Simulation summary

crystal; symmetry; method; result
V7Fe; I4/mmm; MVS; DOS near EF (about ±0.2 eV) 1.086 states/eV per atom
Bi₂In₇; P3̄1m, No. 162; DFT-PBEsol; volume per atom 26.8 Å^3/atom